Simulation summary

formula, space group, method, result
GdOsB₂, No. 62, r2SCAN meta-GGA, resistivity times mean free path along worst axis 37.3 ×10⁻¹⁶ Ω m²; spin polarisation of current -17 %
MnFeN₂, No. 122, r2SCAN meta-GGA, resistivity times mean free path along worst axis 30.4 ×10⁻¹⁶ Ω m²; spin polarisation of current -100 %
CuAuSb₃, No. 188, r2SCAN meta-GGA, resistivity times mean free path along worst axis 14.2 ×10⁻¹⁶ Ω m²
CaPtAl4Ge2, R-3m, r2SCAN meta-GGA, resistivity times mean free path along worst axis 35.8 ×10⁻¹⁶ Ω m²
MgHf₂Zr₆, No. 187, r2SCAN meta-GGA, resistivity times mean free path along worst axis 41.4 ×10⁻¹⁶ Ω m²
Y₄Zn₅Ge₆, No. 36, r2SCAN meta-GGA, resistivity times mean free path along worst axis 217 ×10⁻¹⁶ Ω m²
Ba2AuIn5, Cmcm, r2SCAN meta-GGA, resistivity times mean free path along worst axis 38.7 ×10⁻¹⁶ Ω m²
WPt6In, P4/mmm, r2SCAN meta-GGA, resistivity times mean free path along worst axis 28.3 ×10⁻¹⁶ Ω m²; spin polarisation of current 43 %